Calculated properties

La-Ni-Ir compound La5Ni2Ir3 (Immm) by r2SCAN+rVV10 => WF of the most easily formed facet in its most stable termination 2.44 eV